Simulation summary

Compound	Symmetry	Functional	Theoretical absorption threshold measured from the band-gap energy [eV]	E_onset (direct absorption, α = 10/μm) [eV]	Absorption coefficient at 589 nm from direct transitions [per μm]	Maximum theoretical PV efficiency for a 0.5-micrometer-thick absorber (direct absorption only) [%]
CsK2PtO2	Pnnm	r2SCAN+rVV10 shifted to the HSE06 gap	0.05	1.85	0.00	9.6